Simulation summary

## (1 1 1)-oriented Hf4 N1 surface in Pm-3m, no. 221, outermost layer half a layer of N, subsurface 4 Hf
r²SCAN results
work function: 4.3 eV

## (1 1 1)-oriented Ga2 Rh1 Ru1 surface in Fm-3m, no. 225, outermost layer half a layer of Rh, subsurface Ga
r²SCAN results
surface energy: 2.2 J/m2

## Ge4 Se9 in Pca2₁, no. 29
r2SCAN+rVV10 with HSE06 band edges results
remark: only lower bounds
p type limit above valence band: 0.09 eV
n type limit below conduction band: 0.16 eV

## Na1 P15 in P-1, no. 2, electron self-trapping
r2SCAN+rVV10 results
remark: no self-trapped carrier was found
trapping energy: 0.00 eV

## (0 1 0)-oriented Cu2 S3 Se1 Si1 Zn1 surface in Cm, no. 8, outermost layer CuS, subsurface ZnSiSeS, from the bulk band edges
HSE06 results
ionization potential: 6.2 eV

## monoclinic hafnium oxide in P2₁/c, no. 14, Lu_Hf–Mg_Hf
HSE06 results
remark: the host may rearrange around Lu_Hf–Mg_Hf(+1); the host may rearrange around Mg_Hf(+1)
binding energy (positive if they attract) (Lu_Hf(0) + Mg_Hf(+1) → Lu_Hf–Mg_Hf(+1)): 0.58 eV

## (1 1 0)-oriented In1 Pd3 surface in Pm-3m, no. 221, outermost layer half a layer of Pd, subsurface PdIn
r²SCAN results
tensile surface stress averaged over directions: 1.1 N/m

## α-antimony telluride, As_Te, Wyckoff 6c, x = 0, y = 0, z = 0.21, in the chemical potential limit that most favors the defect
r2SCAN+rVV10 with HSE06 band edges results
formation energy with Fermi level at valence band top (charge 0): 0.21 eV
formation energy with Fermi level at valence band top (charge -1): 0.21 eV